When KLaHf2O6 (space group C2/m) is calculated with PBEsol, the K0 is 91 GPa. We ran HSE06 on neutral Te on the Cd site in rhombohedral Hg3CdSe3Te (space group R3m) (32-atom supercell, elemental reference states) (remark: doubtful: it includes the strain energy of another functional's geometry) and found that its defect formation enthalpy ΔHf is 2.81 eV. When Mg2Ge2P3Sb (space group C2) is calculated with SevenNet-l3i5 (machine-learned potential), the Debye temperature derived from elastic moduli is 279.2 K. We ran AM05 on Cu incorporated on the Ti sublattice in geikielite (TiMgO3) (space group R-3) (1/14 substitution) (remark: doubtful: it includes the strain energy of another functional's geometry) and found that its ΔE_sub is 10.24 eV. When Nb incorporated on the Ta sublattice in cubic RuTaSr2O6 (space group Fm-3m) (1/4 substitution) is calculated with PBEsol, the average DOS within approximately ±0.4 eV of the Fermi level is 0.372 states/eV per atom, the spin polarization near the Fermi level is -28.81 %, the total spin moment per cell is 3.089 Bohr magnetons and the maximum spin magnetic moment on a single atom is 0.601 Bohr magnetons. We ran HISS on monoclinic SrTeO4(0 1 0) (space group P2/c) (t_film = 6.0 Å) and found that its calculated lowest direct bandgap is 4.860 eV. When Cs5AuBr4 (space group I4/mmm) is calculated with HSE06, the mean atomic volume is 50.0 A^3/atom. We ran HISS+SOC on monoclinic ZnCuPt2Sc4 (space group C2/m) and found that its average DOS within approximately ±0.4 eV of the Fermi level is 0.414 states/eV per atom.